Calculated properties

A sheet of MgSnI5Br was studied in HSE (remark: doubtful), where its ionization potential equals 7.14 eV.
Within HSE, a (010) film of Cd$_{2}$SnO$_{4}$ (about 10 Å thick, with Ge for the outermost Cd) is found to have an ionization potential of 6.71 eV.
Within PW91, a (100)-oriented HfO$_{2}$ surface in Pca2$_{1}$ (10.4 Å film) (remark: doubtful: the cells may differ in a second way, such as a distortion that only some of them made, so their differences needn't come from the stated change) is found to have an ionization potential of 7.20 eV.
A sheet of SnPtSe4 in P2/m (2 layers) was studied in WC, where its ionization potential equals 5.26 eV.